Simulation summary

GGA-PBE run on NaYMn2O6 [P-6m2] finished: ΔH_f = -1.98 eV per atom
GGA-PBEsol run on tetragonal SnPb₄Se₅ [I4/mmm] finished: ΔH_f = -0.52 eV per atom
GGA-PBE run on Y3InN4 [Pm-3m] (remark: doubtful: it includes the strain energy of another functional's geometry) finished: ΔH_f = -1.42 eV per atom
GGA-PBE run on hexagonal Zr₂Pb₂P₃Cl₃ [P6̄m2] finished: ΔH_f = -0.66 eV per atom
PET-OMat-S+D3(BJ) (machine-learned potential) run on monoclinic AsTaCl₈ [P2] finished: ΔH_f = -1.38 eV per atom
r²SCAN run on Ru2Co5Ni [P4/mmm] (remark: doubtful: it includes the strain energy of another functional's geometry) finished: ΔH_f = 0.16 eV per atom
RPBE run on Hf2Ni2GeSi3 [Pm] (remark: doubtful: it includes the strain energy of another functional's geometry) finished: ΔH_f = -0.32 eV per atom
GGA-PBEsol run on monoclinic TaSi₅C₃Ge₃ [Cm] finished: ΔH_f = 0.19 eV per atom